r2SCAN+rVV10 predicts that the etch step F2(g) → F (on a further H) + F (on a further N), with the surface's N-H parted, which frees HF (the first reaction of F2 near the Si-N back bond of (*N)SiF3; once the site has reacted with 2 HF) on a-Si₃N₄ with coverages of 4.3 nm⁻² for F and 4.3 nm⁻² for NH (at a site with one Si that starts bonded to F at 1.57, F at 1.58, F at 1.58 and N at 1.67 Å, 1.16 nm² cell) (remark: its edge-sharing tetrahedra may be unusually reactive; one patch of a glass that a learned potential made; one site of one small amorphous model; the surface is metastable, as it has a lower form) has a zero-point correction to the reaction energy (from the separated reactants to the product) of 0.06 eV.

r2SCAN+rVV10 gives the reaction In-O + H2O → In-OH + H-O of one molecule with one In-O bond in In₂O₃ glass (breaking one 2.07 Å bond picked so that both TS and product lie low in energy, where the target In has 5 bonds to O and the outgoing O has 3 to In, the breaking one meeting the others at 90° and 143°) (remark: a learned potential made the glass; other bonds change too; the attacked bond doesn't fully break) a zero-point correction to the reaction energy (from the free gas and the empty glass) of 0.12 eV.

r2SCAN+rVV10 gives the reaction Al(CH3)2* → AlCH3* + CH3* (decomposition of an adsorbed fragment; the group's CH3 moves to a surface Si atom that is three or more bonds from its site, and its Al atom bonds to a surface Si atom that is two bonds from its site) at the two atoms of one dimer (Si-Al(CH3)2 and Si-CH3) on otherwise clean silicon (001)-(2×1) surface (A = 2.36 nm² per surface cell) (remark: a state with two lone dangling bonds may have a lower, spin-polarized form; the surface rearranged as it relaxed) a zero-point correction to the reaction energy of 0.06 eV.

r2SCAN+rVV10 gives the ligand transfer O* + BF3 → O-BF2* + F*, which hands F to a top Mo atom (originally bonded to 6 O) on bare α-MoO3(010) (1.29 nm² cell) (remark: a structure isn't fully relaxed; the slab may be too thin) a zero-point correction to the reaction energy (from the separated reactants to the product) of 0.03 eV.

r2SCAN+rVV10 gives the reaction Cl* + H* → HCl(g) (recombinative desorption) at two bonded surface atoms (Al-Cl and N-H) on otherwise clean (101̄0)-oriented AlN surface (A = 1.23 nm² per surface cell) a zero-point correction to the reaction energy (to the separated products) of -0.16 eV.

r2SCAN+rVV10 predicts that the etch step CCl4(g) → CCl (on 4 Ti) + 3 Cl (each on 3 Ti) (CCl4 breaking its C-Cl bond) on clean Ti(0001) (surface area of 1.19 nm² per cell) (remark: r2SCAN+rVV10's magnetism here may be an artefact) has a zero-point correction to the reaction energy (from the separated reactants to the product) of -0.02 eV.

r2SCAN+rVV10 predicts that the etch step HBr(g) → Br (on 2 Zr) + H (on 1 O) (HBr splitting its H-Br bond, starting over Zr and O) on clean monoclinic ZrO₂(001) surface (simulation cell of 1.07 nm²) (remark: the surface is metastable, as it has a lower form) has a zero-point correction to the reaction energy (from the separated reactants to the product) of 0.15 eV.

r2SCAN+rVV10 predicts that the etch step *AlH + *H → AlH2(g) (the Al is an adatom, and takes H from the terrace) on Al(111) with 0.9×10¹⁴ cm⁻² H adsorbed on the terrace (surface area of 1.10 nm² per cell) (remark: the initial surface has a lower form; the open-shell product is less sure) has a zero-point correction to the reaction energy (to the separated products) of -0.08 eV.